First-principles data

polar o-HfO2 with 3.12% of the cations replaced by Mg and 1.56% of the O sites left vacant as compensation, (111) film at -2% biaxial strain, one quasi-random Hf31MgO63 cell by r2SCAN+rVV10 => cell volume normalized per cation site 32.39 Å^3, average polar anion displacement relative to the fluorite structure 0.285 Å, half the trace of the in-plane stress tensor (tensile positive) -8.1 GPa